HfTi$_2$SnC$_4$ (P3m1) | PET-OMat-S (machine-learned potential) | K$_0$: 145 GPa